Computed values

transition-state theory on HSE06-D3(BJ)//r²SCAN+rVV10 run on clean mixed-dimer GaP(001)-2×4, reaction Si2H6(g) → SiH3* + SiH3* (dissociative adsorption; SiH3 goes to the Ga atom and SiH3 to the P atom) at the two atoms of one dimer (bare Ga and bare P), slab area 2.36 nm² per cell (remark: r2SCAN+rVV10 missed its lab check on barriers; the path's product lies well above the lowest) finished: log10 of the number of barrier crossings per second per free site from the gas at 1 Torr and 400 °C = -1.2, log10 of the number of barrier crossings per second per free site from the gas at 1 Torr and 550 °C = -0.6, log10 of the number of barrier crossings per second per free site from the gas at 1 Torr and 700 °C = -0.1, log10(k_f/s⁻¹) at 400 °C starting from the adsorbed pre-reaction complex = 5.0, log10(k_f/s⁻¹) at 550 °C starting from the adsorbed pre-reaction complex = 6.2, log10(k_f/s⁻¹) at 700 °C starting from the adsorbed pre-reaction complex = 7.1
transition-state theory on HSE06-D3(BJ)//r²SCAN+rVV10 with a CCSD(T) cluster correction run on Si(110):H (1 H per top Si), etch step (*Si)(*SiH)2SiCl + HF(g) → (*Si)(*SiH)SiClF + *SiH2 (HF breaking the Si-Si chain bond), supercell cross-section 1.25 nm² (remark: r2SCAN+rVV10 missed its lab check on barriers) finished: decadic logarithm of the barrier-crossing frequency per vacant site in s⁻¹ from the gas at 1 Torr and 25 °C = -34.8, decadic logarithm of the barrier-crossing frequency per vacant site in s⁻¹ from the gas at 1 Torr and 250 °C = -18.6, decadic logarithm of the barrier-crossing frequency per vacant site in s⁻¹ from the gas at 1 Torr and 600 °C = -9.9, log₁₀[k(25 °C)/s⁻¹] for reaction from the adsorbed complex = -28.1
transition-state theory on RPBE//r²SCAN+rVV10 run on NH2-terminated α-cristobalite SiO2(101) (4.9 groups per nm²), reaction N-H* + WF6 → N-WF5* + HF (first ligand exchange), slab area 1.63 nm² per cell (remark: r2SCAN+rVV10 missed its lab check on barriers; the surface is metastable, as it has a lower form) finished: log10 of the number of barrier crossings per second per free site from the gas at 1 Torr and 100 °C = -14.8, log10 of the number of barrier crossings per second per free site from the gas at 1 Torr and 200 °C = -11.8, log10 of the number of barrier crossings per second per free site from the gas at 1 Torr and 300 °C = -9.8, log10 of the number of barrier crossings per second per free site from the gas at 1 Torr and 400 °C = -8.3
transition-state theory on r²SCAN+rVV10 run on (2×1) Si0.5Ge0.5(100) with one fluorine atom chemisorbed on each atom of the surface dimers, etch step (*Ge)(*Si)(*SiF)GeF + HF(g) → (*Ge)(*SiF)GeF2 + *SiH (HF breaking the Ge-Si back bond), at the reacting Ge, whose initial neighbours F, Si, Si and Ge sit at 1.75, 2.40, 2.47 and 2.44 Å, with cleavage of the 2.40 Å bond, lateral cell area 1.22 nm² (remark: this method missed its lab check on barriers; one random arrangement of the alloy) finished: decadic logarithm of the barrier-crossing frequency per vacant site in s⁻¹ from the gas at 1 Torr and 25 °C = -16.8, decadic logarithm of the barrier-crossing frequency per vacant site in s⁻¹ from the gas at 1 Torr and 250 °C = -8.4, decadic logarithm of the barrier-crossing frequency per vacant site in s⁻¹ from the gas at 1 Torr and 600 °C = -3.8, log₁₀[k(25 °C)/s⁻¹] for reaction from the adsorbed complex = -16.3, log₁₀[k(250 °C)/s⁻¹] for reaction from the adsorbed complex = -3.9, log₁₀[k(600 °C)/s⁻¹] for reaction from the adsorbed complex = 2.7
transition-state theory on HSE06-D3(BJ)//r²SCAN+rVV10 run on otherwise H-passivated Ge(001)-2×1 surface, reaction SiHCl3(g) → SiHCl2* + Cl* (dissociative adsorption; SiHCl2 goes to the Ge atom and Cl to the Sn atom) at the two atoms of one dimer (bare Ge and bare Sn), periodic surface cell, 2.56 nm² (remark: r2SCAN+rVV10 missed its lab check on barriers) finished: log10 of the number of barrier crossings per second per free site from the gas at 1 Torr, 300 °C = 0.1, log10 of the number of barrier crossings per second per free site from the gas at 1 Torr, 400 °C = 0.2, log10 of the number of barrier crossings per second per free site from the gas at 1 Torr, 500 °C = 0.4, lg(k/s⁻¹), adsorbed state → TS, at 300 °C = 6.1, lg(k/s⁻¹), adsorbed state → TS, at 400 °C = 6.9, lg(k/s⁻¹), adsorbed state → TS, at 500 °C = 7.5
transition-state theory on r²SCAN+rVV10 run on β-Si3N4(0001) with 6.0 NH2 and 6.0 NH per nm², etch step (*N)2(*NH)Ge(NH2) + HCl(g) → (*N)2(*NH)GeCl + NH3(g) (HCl replacing NH2; Ge in place of the reacting Si atom), 1.50 nm² cell (remark: this method missed its lab check on barriers; a higher saddle may lie on the way; the saddle covers only a later part of the step) finished: decadic logarithm of the barrier-crossing frequency per vacant site in s⁻¹ from the gas at 1 Torr and 250 °C = -0.6, decadic logarithm of the barrier-crossing frequency per vacant site in s⁻¹ from the gas at 1 Torr and 600 °C = 0.8
transition-state theory on ωB97M-V//r²SCAN+rVV10 run on otherwise clean GaAs(001)-β2(2×4) surface, reaction H2(g) + CH3* → H* + CH4(g) (exchange with a surface group; the molecule's H atom bonds to the surface group's C atom, and the rest of the molecule stays on the surface) at a surface Ga atom at the trench's edge, neighbouring As site occupied by H, cell area 2.55 nm² (remark: not checked against measurements) finished: log10 of the number of barrier crossings per second per free site from the gas at 1 Torr, 400 °C = -9.0, log10 of the number of barrier crossings per second per free site from the gas at 1 Torr, 550 °C = -6.8, log10 of the number of barrier crossings per second per free site from the gas at 1 Torr, 700 °C = -5.2
transition-state theory on HSE06-D3(BJ)//r²SCAN+rVV10 run on InN(0001)-(2×2):H with N adatoms, reaction CH3(g) + H* → CH4(g) (abstraction by a radical) at a surface N adatom, periodic surface cell, 1.30 nm² (remark: r2SCAN+rVV10 missed its lab check on barriers; a higher saddle may lie on the way; the barrier may be largely the molecule's release from another site) finished: log10 of the number of barrier crossings per second per free site from the gas at 1 Torr, 400 °C = 1.6, log10 of the number of barrier crossings per second per free site from the gas at 1 Torr, 550 °C = 2.1, log10 of the number of barrier crossings per second per free site from the gas at 1 Torr, 700 °C = 2.4
transition-state theory on HSE06-D3(BJ)//r²SCAN+rVV10 with a ωB97M-V cluster correction run on Ge(111), with one H on each top Ge atom, etch step (*Ge)GeH(OH)2 + HCl(g) → *GeH + GeHCl(OH)2(g) (HCl breaking the last Ge-Ge back bond), 1.25 nm² cell (remark: r2SCAN+rVV10 missed its lab check on barriers) finished: decadic logarithm of the barrier-crossing frequency per vacant site in s⁻¹ from the gas at 1 Torr and 25 °C = -20.5, decadic logarithm of the barrier-crossing frequency per vacant site in s⁻¹ from the gas at 1 Torr and 250 °C = -10.7, decadic logarithm of the barrier-crossing frequency per vacant site in s⁻¹ from the gas at 1 Torr and 600 °C = -5.4, log₁₀[k(25 °C)/s⁻¹] for reaction from the adsorbed complex = -15.4, log₁₀[k(250 °C)/s⁻¹] for reaction from the adsorbed complex = -3.6, log₁₀[k(600 °C)/s⁻¹] for reaction from the adsorbed complex = 2.7
transition-state theory on rev-vdW-DF2//r²SCAN+rVV10 run on clean (110) surface of InSb, reaction AsH3(g) → AsH2* + H* (dissociative adsorption; AsH2 goes to the In atom and H to the Sb atom) at two bonded surface atoms (bare In and bare Sb), periodic surface cell, 1.80 nm² (remark: r2SCAN+rVV10 missed its lab check on barriers) finished: log10 of the number of barrier crossings per second per free site from the gas at 1 Torr, 300 °C = -3.0, log10 of the number of barrier crossings per second per free site from the gas at 1 Torr, 400 °C = -2.1, log10 of the number of barrier crossings per second per free site from the gas at 1 Torr, 500 °C = -1.4, lg(k/s⁻¹), adsorbed state → TS, at 300 °C = 3.3, lg(k/s⁻¹), adsorbed state → TS, at 400 °C = 4.7, lg(k/s⁻¹), adsorbed state → TS, at 500 °C = 5.6
transition-state theory on rev-vdW-DF2//r²SCAN+rVV10 run on (110)-oriented MgF2 surface, ligand transfer F* + HCOOH → HCOO* + HF, which hands HCOO to a top Mg atom (originally bonded to 5 F), 1.58 nm^2 surface supercell (remark: r2SCAN+rVV10 missed its lab check on barriers; a lower path may exist) finished: common logarithm of the reaction frequency per free site in s⁻¹ at 350 °C, gas supplied at 1 Torr = 1.7, log10 of the rate coefficient in s⁻¹ for crossing the activation barrier from the adsorbed state, 150 °C = -1.8, log10 of the rate coefficient in s⁻¹ for crossing the activation barrier from the adsorbed state, 250 °C = 0.9, log10 of the rate coefficient in s⁻¹ for crossing the activation barrier from the adsorbed state, 350 °C = 2.8
transition-state theory on r²SCAN+rVV10 run on hydroxylated rutile SnO2(110) with 4.7 terminal OH and 4.7 μ-OH per nm², reaction O-InMe(dmp)* + H2O → O-In(OH)(dmp)* + CH4 (co-reactant's ligand exchange; following O-H* + InMe2(dmp) → O-InMe(dmp)* + CH4; the grafted In is bonded to two OH of the surface; dmp = 3-dimethylaminopropyl), periodic surface cell, 1.29 nm² (remark: this method missed its lab check on barriers; a higher saddle may lie on the way; a lower path may exist; sensitive to the slab's thickness) finished: log10 of the number of barrier crossings per second per free site from the gas at 1 Torr, 100 °C = -7.3, log10 of the number of barrier crossings per second per free site from the gas at 1 Torr, 200 °C = -5.3, log10 of the number of barrier crossings per second per free site from the gas at 1 Torr, 300 °C = -4.0, log10 of the number of barrier crossings per second per free site from the gas at 1 Torr, 400 °C = -3.0, lg(k/s⁻¹), adsorbed state → TS, at 100 °C = -5.7, lg(k/s⁻¹), adsorbed state → TS, at 200 °C = -1.8